[PBEsol on r2SCAN+rVV10 geometries] Zr in place of Hf at the 180° domain wall on (110) in polar orthorhombic (Pca21) Hf0.5Zr0.5O2, with the tetragonal pattern reversed and the polar layers in register, cations ordered in planes that alternate along c, charge 0, defect at (0, 0, 0) of the non-polar parent's cell, one defect per 74 Å² of wall (remark: not checked against measurements): defect binding energy at the domain wall, where positive values favour binding = 0.000 eV, absolute value of the defect energy difference between the two domains = 0.000 eV
[r2SCAN on r2SCAN+rVV10 geometries] Y_Hf–V_O pair at the 180° (010) DW in polar o-phase HfO2 (Pca2_1), tetragonal distortion in phase across the boundary, polar layers not offset, net charge +1, pair at nonpolar parent coordinates (0, 0, 0) and (-0.25, -0.25, 0.25), O site of coordination number 3, 53 Å² of boundary per pair (remark: not checked against measurements; the wall slides freely from some places; uncorrected for its images' field, which can attract the wall): defect binding energy at the domain wall, where positive values favour binding = 1.118 eV
[LDA on r2SCAN+rVV10 geometries] vacancy of Pb paired with a vacancy of O at the 180° domain wall on (100) in tetragonal PbTiO3, with a and b clamped to SrTiO3, charge 0, defect at (0, 0, 0) and (-0.5, 0, -0.5) of the non-polar parent's cell, one defect per 65 Å² of wall (remark: not checked against measurements): defect binding energy at the domain wall, where positive values favour binding = 0.285 eV, absolute value of the defect energy difference between the two domains = 0.469 eV
[PBEsol on r2SCAN+rVV10 geometries] Al-for-Hf substitution at the (010)-plane 180° ferroelectric domain wall in o-phase (Pca2_1) HfO2, with the tetragonal pattern reversed and the polar layers in register, which is locally Pbca, at +1% biaxial strain across the polar axis, charge -1, defect at (0, 0, 0) of the non-polar parent's cell, one defect per 53 Å² of wall (remark: not checked against measurements; uncorrected for its images' field, which can attract the wall): defect binding energy at the domain wall, where positive values favour binding = 0.001 eV, absolute value of the defect energy difference between the two domains = 0.000 eV